DFT results

| compound | space group | case | functional | remark | calculated E_g [eV] |
|---|---|---|---|---|---|
| K2NaIF2 | P4/mmm | - | HSE06 hybrid DFT | - | 5.26 |
| Cu5Ni3O8 | R-3m | - | r2SCAN meta-GGA | - | 0.00 |
| RbSr(CO3)F | P-6m2 | - | HSE06 hybrid DFT | - | 5.88 |
| DyMg7 | Fm-3m | no spin | GGA-PBE | 4f levels left out | 0.00 |